First-principles data

low-density a-InGaZnO4 (ρ = 5.53 g/cm³), O atom (of those within 4 Å) whose 1s level changes most at an O vacancy holding one H (charge +1)
functional: LAK on r2SCAN geometries
remark: such values missed their lab check; a learned potential made the glass; some sites aren't minima in HSE06; some sites include a lasting rearrangement of the glass
average magnitude of C_Q = e²qQ/h for ¹⁷O across 24 sites: 3.61 MHz
¹⁷O NMR quadrupolar coupling magnitude abs(C_Q), lowest of 24 sites: 1.06 MHz
highest absolute value of C_Q(¹⁷O) across 24 sites: 6.29 MHz
1σ scatter of absolute ¹⁷O C_Q values over 24 sites: 1.25 MHz
¹⁷O NMR quadrupolar coupling magnitude abs(C_Q), averaged over the 4 sites with 3 O–In and 1 O–Zn bonds each: 2.95 MHz
size of the quadrupole coupling C_Q of ¹⁷O (mean over the 5 sites where it's bonded to 1 In, 1 Ga and 1 Zn): 4.53 MHz